At the DFT (r2SCAN) level, Mg3IrO6 [P-31c] shows a volume of 10.3 Å³ per atom. At the DFT (r2SCAN) level, AuGaZrO₄ [C2/c] shows a volume of 12.9 Å³ per atom. According to r²SCANh, Li₃MoN₃ [Cc] has a volume of 11.6 Å³ per atom. According to DFT (r2SCAN), Co₂GaB [C2/m] has a volume of 9.9 Å³ per atom. According to r²SCAN+U, Ca4MgO5 [R-3m] (no spin) has a volume of 12.9 Å³ per atom. According to r²SCAN+rVV10, Cr4Zr3Se12 [P-3m1] has a volume of 22.9 Å³ per atom. At the DFT (r2SCAN) level, In₂NbO₅ [Pc] shows a volume of 14.1 Å³ per atom. According to DFT (r2SCAN), CrWN₂ [R-3m] has a volume of 10.5 Å³ per atom.